Within rev-vdW-DF2, Pb2GaI5 (P3m1) is found to have a cell volume per atom of 41.0 Å³/atom.